First-principles data

When 4H-SiC(11-20) with 3.7 HBr nm⁻² adsorbed on the initially clean surface (1.07 nm² supercell) is calculated with r²SCAN+rVV10 (remark: from a provisional projection), the mean H-C ICOHP (added H bonded to 1 C) is -8.00 eV and the mean H-C bond order ICOBI (added H bonded to 1 C) is 0.87.